- Li₂HfWO₆ (space group R3), neutral Li interstitial, 40-atom simulation cell, with respect to the elemental phases: GGA-PBE formation energy -0.6 eV
- MoAl5 (space group P6322), neutral Mo vacancy, 48-atom cell, Al-rich: revTPSS (remark: doubtful: it includes the strain energy of another functional's geometry) formation energy 1.8 eV
- SnSi3C4 (space group P-43m), neutral Si vacancy, 32-atom cell, from the pure elements: SCAN (remark: doubtful: it includes the strain energy of another functional's geometry) formation energy 7.6 eV
- HfTi₂N₃ (space group P3̄m1), neutral N vacancy (next to 6 Ti), 24-atom simulation cell, with respect to the elemental phases: GGA-PBE formation energy 2.7 eV